{"formula": "KSr₂GdSn₁₂O₁₆", "sg": "#143", "xc": "r2SCAN", "enthalpy of formation [eV/atom]": -1.78}
{"formula": "PdAuBi", "sg": "P63/mmc", "xc": "r²SCAN+rVV10", "theoretical density [g cm⁻³]": 14.32, "ΔE vs. competing phases [meV/atom]": 140, "cohesive energy Ec [eV/atom]": 3.67, "N(EF) [per eV per atom]": 0.35}
{"formula": "SrHf₁₂S₈", "sg": "#10", "xc": "r2SCAN", "shear modulus G [GPa]": 66, "Young's modulus [GPa]": 164}
{"formula": "ordered Hg₀.₂₅Zn₀.₇₅Se₀.₅S₀.₅", "sg": "#5", "xc": "r2SCAN", "net spin moment [Bohr magnetons per atom]": 0.00}
{"formula": "Ni₃AuN", "sg": "#221", "xc": "r2SCAN", "shear modulus G [GPa]": 71, "Young's modulus [GPa]": 192}
{"formula": "BeSiSb₂", "sg": "#122", "xc": "r2SCAN", "r2SCAN electronic dielectric constant": 12.12}
{"formula": "Ba₃Ta₄O₁₂", "sg": "#229", "xc": "r2SCAN", "enthalpy of formation [eV/atom]": -3.21}
{"formula": "(101̄1)-oriented Ca₇BeMn₈Te₈O₄₈ surface", "sg": "#143", "xc": "r2SCAN", "remark": "may be polar", "specific surface energy [J/m2]": 1.05}
{"formula": "Ta₄Au₂C₃", "sg": "#164", "xc": "r2SCAN", "average volume per atom [Å3/atom]": 13.5}
{"formula": "GdHg₇Zn₈PSe₈S₇", "sg": "#8", "xc": "HSE06", "calculated minimum direct energy gap [eV]": 1.42}
{"formula": "chalcopyrite CuGaTe₂", "xc": "HSEsol", "calculated minimum direct energy gap [eV]": 1.40, "theoretical density [g cm⁻³]": 6.05, "ΔE vs. competing phases [meV/atom]": -71, "measured": "band gap 1.23 eV (chalcopyrite), density 5.95 g/cm³ (chalcopyrite, 298 K)"}
{"formula": "Cs₃Pd₆Se₈", "sg": "#38", "xc": "r2SCAN", "calculated bandgap energy [eV]": 0.00}
{"formula": "Fe4Co3Pt", "sg": "R-3m", "xc": "r2SCAN", "spin polarization of the current (negative for minority spin) [%]": 82, "ωp,min over all directions [eV]": 6.36, "largest principal value of the plasma frequency tensor [eV]": 6.40, "resistivity–mean free path product [10⁻¹⁶ Ω m²]": 9.3, "best-axis resistivity scaling figure of merit ρ0 × λ [10⁻¹⁶ Ω m²]": 9.2, "ρ × λ (worst-case axis) [10⁻¹⁶ Ω m²]": 9.6}
{"formula": "Cs₂LiCuTeSe", "sg": "#129", "xc": "r²SCAN+rVV10, with faces that a learned potential relaxed and DFT didn't", "E_form of a 5 nm particle from MLFF-relaxed slabs not re-relaxed in DFT [eV/atom]": -0.945}
{"formula": "AgAlSiTe₄", "sg": "#82", "xc": "G0W0 with spin-orbit coupling", "calculated bandgap energy [eV]": 1.85}
{"formula": "Zn₁₉Sn(CN₂)₂₀", "sg": "#1", "xc": "r2SCAN", "Young's modulus [GPa]": 60}